| compound | space group | case | theory | remark | result |
|---|---|---|---|---|---|
| V2GaC | No. 194 | geometry optimized at the r²SCAN level | PBEsol | - | ⟨vF⟩ 3.70 ×10⁵ m/s |
| a-InGaZnO4 (cooling rate 270 K/ps) | - | Zn atom (bonded to 4 O; 3.15 Å from the defect) (the lower in coupling of 2 such) at interstitial H (charge +1; as a hydroxyl; nearest metals Ga at 2.4 Å, Zn at 2.4 Å, Zn at 2.6 Å, Zn at 2.9 Å and Zn at 3.2 Å) | r2SCAN | such values missed their lab check; a learned potential made the glass | ⁶⁷Zn quadrupolar coupling constant C_Q 14.4 MHz; electric-field-gradient (EFG) asymmetry η 0.57 |
| reactant complex of the gas-phase ligand exchange Pt(acac)2 + AlH(CH3)2 → PtH(acac) + Al(acac)(CH3)2 | - | singlet; acac: acetylacetonate | ωB97X-D3(BJ) | - | length of the Pt–O bond that is cleaved in the reaction 2.00 Å; MBO of the Pt–O bond that breaks in the reaction 1.02; length of the Al–H bond that is cleaved in the reaction 1.62 Å; MBO of the Al–H bond that breaks in the reaction 0.92; r(Pt–H) for the bond made in the reaction 4.38 Å; Mayer bond index of the Pt-H bond that the reaction creates 0.00 |
| the gas-phase reaction In(allyl) → In + allyl | - | - | ωB97M-V//PBE0-D3(BJ) | not checked against measurements; spin-orbit coupling is treated only roughly | bond strength as the dissociation enthalpy at T = 298 K 181.3 kJ/mol; reaction Gibbs energy, ΔrG, at T = 298 K and p = 1 bar 147 kJ/mol; reaction Gibbs energy, ΔrG, at T = 500 K and p = 1 bar 123 kJ/mol; reaction Gibbs energy, ΔrG, at T = 700 K and p = 1 bar 100 kJ/mol |
| O vacancy with added S near the amorphous Al2O3/amorphous InGaZn4O7 interface | - | 0.2 Å into the a-Al2O3 from interface 1 | HISS | one site in one model; shallow levels aren't counted; includes a wider rearrangement of the stack | most stable defect charge state with the Fermi energy at the amorphous InGaZn4O7 valence-band edge 4 e; equilibrium charge state at EF = EC in a-InGaZn4O7 0.00 e |
| Cu(111) with Ti in a quarter of its top layer | - | - | r²SCAN+rVV10 | the added element's arrangement is assumed | E_vac − EF 4.3 eV |
| pristine C54 TiSi2(001) | - | surface Ti atom (bonded to H and 7 Si, and to C and Al of the adsorbate; 0.1 Å above the adsorbate-free surface's top heavy atom) beside intact adsorbed AlMe3, surface coverage 0.64 nm⁻² | r²SCAN on r²SCAN+rVV10 geometries | the thin slab distorts; the surface is metastable, as it has a lower form; a bond of the surface opens | Bader effective charge of titanium in the ground state 1.27 e; QTAIM charge of Ti in the presence of the core hole, including the hole's charge 0.86 e |
| MgBr⁻ formation by electron attachment to gas-phase MgBr2 with loss of a neutral bromine atom | - | - | B2GP-PLYP-D3(BJ)//ωB97X-D3(BJ) | not checked against measurements | thermochemical threshold at 0 K 2.48 eV |
| amorphous hydrogenated silicon carbide (a-SiC:H) containing 42 at.% hydrogen (Si40C44H60 model) | - | reaction Si-C + H2O → Si-OH + H-C of one molecule with one Si-C bond, attack at Si in 4-fold C coordination, breaking a typical 1.88 Å bond to C, which has 2 H and 2 Si nearest neighbors and bond angles of 107°, 108° and 111° with that bond | PBE0-D3(BJ) on r²SCAN+rVV10 geometries | not checked against measurements; the glass is a bond-switching model | energy of the pre-reaction complex relative to the gas-phase molecule and the bare glass -0.38 eV |
| SiCl4 on the hydroxylated (001) facet of monoclinic-phase ZrO2 bearing 7.5 bridging OH nm⁻² | - | not dissociated, surface concentration 0.93E14 cm-2 | rev-vdW-DF2//r²SCAN+rVV10 | not checked against measurements | electronic adsorption energy ΔE_ads, exothermic negative -1.34 eV |
| amorphous In-Zn mixed oxide with a molar In-to-Zn ratio of 1:2 | - | Zn atom (bonded to 4 O; 3.45 Å from the defect) at interstitial H (charge +1; as a hydroxyl; nearest metals Zn at 2.4 Å, Zn at 2.6 Å, Zn at 2.6 Å, In at 2.7 Å and In at 2.8 Å) | LAK on r²SCAN geometries | such values missed their lab check; a learned potential made the glass | ⁶⁷Zn quadrupolar coupling constant C_Q 22.5 MHz |
| dissociation of InBr3(CO) into InBr2(CO) and Br in the gas phase | - | - | CCSD(T)//ωB97X-D3(BJ) | not checked against measurements | bond dissociation energy at 0 K 3.29 eV |